Calculations on rhombohedral Cd₂In₃MnS₈ (R-3m) (lattice fixed to that of Mg₂In₃MnS₈) with r²SCAN yield an average nearest-neighbor distance ⟨d_NN⟩ of 2.505 Å and a ⟨d⟩ from the Cd site to its 4 NNs of 2.503 Å.

With SevenNet-l3i5 (machine-learned potential), we obtain for tetragonal V₃NbCo₂ (P4/mmm) a C11 of 221.6 GPa, a C12 of 222.0 GPa, a C13 of 210.3 GPa, a C33 of 237.1 GPa and a C44 of 59.93 GPa.

Calculations on In3Ga2BSb6 (P3m1) (-2% biaxial strain in the (11-20) plane) with PET-OMat-S (machine-learned potential) yield a strain energy E_s of 6.612 meV per atom and an average of the two in-plane principal stresses (tension taken as positive) of -1.713 GPa.

Calculations on monoclinic C₂H₅N₃O₃ (Cc) with evGW0@r²SCAN yield a calculated bandgap energy of 6.57 eV.

Calculations on CsRb2BiO4 (I-42m) with GGA-PBEsol (remark: without LO-TO splitting) yield a highest phonon wavenumber at q = 0 (without LO–TO splitting) of 611 1/cm.

Calculations on V3MoC4 (I4/mmm) with r²SCAN+SOC yield an average volume per atom of 9.3 A^3/atom.

Calculations on rhombohedral NaRuO₃ (R-3c) with AM05 (remark: not the ground state; doubtful: it includes the strain energy of another functional's geometry) yield a formation energy per atom of -1.24 eV/atom.

Calculations on a 2D form of ordered CdS₀.₅Se₀.₅ with GGA-PBEsol (remark: doubtful) yield a valence band maximum below the vacuum level of 4.77 eV.

With MACE-MPA-0+D3(BJ) (machine-learned potential), we obtain for C3H6N6O5 (P21/c) a softest optical mode frequency at q = 0 (negative if unstable) of 32.61 1/cm.

Calculations on monoclinic Cr₅NiTe₈ (P2/m) with MACE-MPA-0 (machine-learned potential) yield an average volume per atom of 23.9 A^3/atom.

With GGA-PBEsol, we obtain for Ca3Sc2O6 (I4/mmm) an average volume per atom of 13.6 A^3/atom.

With HSE, we obtain for tetragonal Sc₅Ag₄Al (P4/mmm) an average volume per atom of 20.1 A^3/atom.

Calculations on tetragonal K₃Na₂AuO₂Te (P-4m2) (-2% (001) biaxial strain) with r²SCAN+D4 yield an electron band mass of 1.03 m_0.

With PET-OMat-S (machine-learned potential), we obtain for Ir7Ag (Fmm2) a formation energy per atom of 0.23 eV/atom.

With GGA-PBEsol, we obtain for hexagonal LaPd₃ (P6₃/mmc) a density of states within about 0.4 eV of the Fermi energy of 0.457 states/eV per atom.

Calculations on tetragonal LaBi₂O₄Cl (P4/mmm) (-0.5% (001) biaxial strain) with PBEsol+D3(BJ)-ATM yield a reciprocal of the direction-averaged inverse hole effective mass of 0.914 m_0, a strain energy E_s of 0.602 meV per atom and an average of the two in-plane principal stresses (tension taken as positive) of -1.149 GPa.

With vdW-DF3-opt1, we obtain for hexagonal Zr₂FeSi₃ (P6₃/mmc) a density of states within about 0.4 eV of the Fermi energy of 0.668 states/eV per atom.

With r²SCAN, we obtain for MnTaMoIr (P-43m) (remark: doubtful) a calculated bandgap energy of 0.00 eV.

Calculations on C14H4S12 (P-1) (at 6 GPa) with HSE06+D3(BJ) yield a calculated bandgap energy of 1.46 eV.

With r²SCAN, we obtain for monoclinic SbNO (Cc) a K_0 of 22 GPa.

With HSE12s, we obtain for monoclinic Fe₂S₃N (C2/m) (C2/m ordering, 0% unlike pairs) (remark: doubtful: it includes the strain energy of another functional's geometry) a ΔE vs. Pm order of -20.96 meV per atom.

Calculations on tetragonal ZnLuAlTe₄ (I-4) with LDA yield an average volume per atom of 32.4 A^3/atom.

Calculations on monoclinic Mg₄CdZnS₆ (P2/m) (under 2 GPa) with GGA-PBEsol yield a calculated bandgap energy of 1.42 eV.

Calculations on Nb6MoCo (Pmmm) with MACE-MPA-0 (machine-learned potential) yield a K_0 of 211 GPa.